[ωB97M-V//r2SCAN+rVV10] amorphous SiO2 with 4.1 OH per nm², reaction O-H* + HfCp2Me2 → O-Hf(C5H5)2Me* + CH4 (HfCp2Me2 = bis(cyclopentadienyl)dimethylhafnium) at a full inhibitor layer of butylphosphonic acid (bound by BuPO3H2 + OH* → PC4H10O3* + H2O; 3.4 per nm²), 1.45 nm² cell (remark: not checked against measurements; from a constrained structure, not a true saddle; one patch of a glass that a learned potential made; the slab has a lower form): apparent barrier (transition state vs. separated reactants) = 2.37 eV, activation barrier from the adsorbed state = 3.36 eV, ΔE_TS = E_TS(with inhibitor) − E_TS(without inhibitor), best site on each surface = 3.03 eV
[r2SCAN+rVV10] bare TiN(100), reaction Ru(PhEt)(Et-chd) → Ru(PhEt)* + Et-chd* (Ru(PhEt)(Et-chd) = (1-ethyl-1,4-cyclohexadiene)(ethylbenzene)ruthenium) at a full inhibitor layer of pyridine (bound by pyridine → C5H4N* + ½ H2; 4.5 per nm²), less one molecule per cell,, 1.78 nm² cell (remark: not checked against measurements; from a constrained structure, not a true saddle): apparent barrier (transition state vs. separated reactants) = 3.80 eV, ΔE_TS = E_TS(with inhibitor) − E_TS(without inhibitor), best site on each surface = 3.70 eV
[rev-vdW-DF2//r2SCAN+rVV10] bare Ru(0001), reaction Hf(NMe2)4 → Hf(NMe2)3* + NMe2* (Hf(NMe2)4 = tetrakis(dimethylamido)hafnium) at a full inhibitor layer of C6H6 (bound by C6H6 → C6H6*; 2.5 per nm²), 1.57 nm² cell (remark: not checked against measurements; from a constrained structure, not a true saddle; includes a rearrangement of the surface; the inhibitors move aside, over an unknown barrier): apparent barrier (transition state vs. separated reactants) = 1.13 eV, activation barrier from the adsorbed state = 1.82 eV, ΔE_TS = E_TS(with inhibitor) − E_TS(without inhibitor), best site on each surface = 3.69 eV
[HSE06-D3(BJ)//r2SCAN+rVV10] amorphous Si3N4, surface groups: 4.3 NH2/nm² + 4.3 NH/nm², reaction N-H* + MoF6 → N-MoF5* + HF at a full inhibitor layer of acetic acid (bound by AcOH + NH2* → C2H3O2* + NH3; 4.3 per nm²), less one molecule per cell,, in-plane cell area 1.16 nm² (remark: not checked against measurements; its edge-sharing tetrahedra may be unusually reactive; one patch of a glass that a learned potential made; the slab has a lower form): apparent barrier (transition state vs. separated reactants) = 0.52 eV, activation barrier from the adsorbed state = 1.21 eV, ΔE_TS = E_TS(with inhibitor) − E_TS(without inhibitor), best site on each surface = 1.07 eV, energy of the adsorbed products relative to the separated reactants = -1.00 eV, net reaction energy with reactants and products at infinite separation = -0.59 eV
[r2SCAN+rVV10] bare W(110), reaction MoCl5 → MoCl5* (between the inhibitors) at a full inhibitor layer of iodoethane (bound by EtI → C2H4* + I* + ½ H2; 2.7 per nm²), 1.48 nm² cell (remark: not checked against measurements; the inhibitors move aside, over an unknown barrier; the top may be a constrained point on the way into the layer): apparent barrier (transition state vs. separated reactants) = -1.71 eV
[r2SCAN+rVV10] clean Cu(111), reaction [C4H9O3P]H* + Hf(NEtMe)4 → [C4H9O3P]Hf(NEtMe)3* + HNEtMe (Hf(NEtMe)4 = tetrakis(ethylmethylamido)hafnium) at a full inhibitor layer of butylphosphonic acid (bound by BuPO3H2 → PC4H10O3* + ½ H2; 5.4 per nm²), less one molecule per cell,, in-plane cell area 1.48 nm² (remark: not checked against measurements; an unconfirmed saddle; the reference layer relaxed to a lower form): apparent barrier (transition state vs. separated reactants) = 0.86 eV, activation barrier from the adsorbed state = 1.49 eV
[rev-vdW-DF2//r2SCAN+rVV10] a-Al2O3 with an OH site density of 7.2 sites/nm², reaction O-H* + Ru(C6H6)(chd) → O-Ru(chd)(C6H6·H)* (Ru(C6H6)(chd) = (benzene)(1,3-cyclohexadiene)ruthenium), in-plane cell area 1.11 nm² (remark: r2SCAN+rVV10 missed its lab check on barriers; a lower path may exist; one patch of a glass that a learned potential made; the slab has a lower form): apparent barrier (transition state vs. separated reactants) = 1.17 eV
[rev-vdW-DF2//r2SCAN+rVV10] a-HfO2 with an OH site density of 6.7 sites/nm², reaction Ru(tmm)(CO)3 → Ru(tmm)(CO)2* + CO (Ru(tmm)(CO)3 = tricarbonyl(trimethylenemethane)ruthenium) at a full inhibitor layer of acetylacetone (enol) (bound by Hacac + OH* → C5H7O2* + H2O; 3.3 per nm²), in-plane cell area 1.19 nm² (remark: not checked against measurements; from a constrained structure, not a true saddle; one patch of a glass that a learned potential made): apparent barrier (transition state vs. separated reactants) = 3.72 eV, activation barrier from the adsorbed state = 4.19 eV, ΔE_TS = E_TS(with inhibitor) − E_TS(without inhibitor), best site on each surface = 2.83 eV
[rev-vdW-DF2//r2SCAN+rVV10] OH-covered Cu2O(100) (5.6 bridging OH per nm²), a model for native Cu oxide, reaction O-H* + Ru(tmm)(CO)3 → O-Ru(CO)3(tmm·H)* (Ru(tmm)(CO)3 = tricarbonyl(trimethylenemethane)ruthenium) at a full inhibitor layer of acetylacetone (enol) (bound by Hacac + OH* → C5H7O2* + H2O; 2.8 per nm²), less one molecule per cell,, in-plane cell area 1.43 nm² (remark: not checked against measurements): apparent barrier (transition state vs. separated reactants) = 0.89 eV, activation barrier from the adsorbed state = 1.41 eV, ΔE_TS = E_TS(with inhibitor) − E_TS(without inhibitor), best site on each surface = 0.49 eV, energy of the adsorbed products relative to the separated reactants = 0.27 eV
[r2SCAN+rVV10] clean Mo(110), reaction Hf(NMe2)4 → C8H23HfN4* + H* (by C-H scission; Hf(NMe2)4 = tetrakis(dimethylamido)hafnium) at a full inhibitor layer of acetylacetone (enol) (bound by Hacac → C5H7O2* + ½ H2; 3.3 per nm²), in-plane cell area 1.54 nm² (remark: not checked against measurements): apparent barrier (transition state vs. separated reactants) = 1.58 eV, activation barrier from the adsorbed state = 2.34 eV, ΔE_TS = E_TS(with inhibitor) − E_TS(without inhibitor), best site on each surface = 4.83 eV